Calculated properties

r2SCAN run on Yb2AlTaO6 in P21/c finished: volumetric mass density = 9.71 g/cc, cohesive energy per atom = 6.59 eV per atom
r2SCAN run on Pd15Te4 in P213, no spin finished: volumetric mass density = 11.09 g/cc, cohesive energy per atom = 3.92 eV per atom, total DOS at the Fermi energy = 0.528 per eV per atom